Calculated properties

compound  symmetry  method  volume per atom [Å³/atom]
Mo₃Nb₂Ta  Cmm2  SevenNet-l3i5 (machine-learned potential)  17.0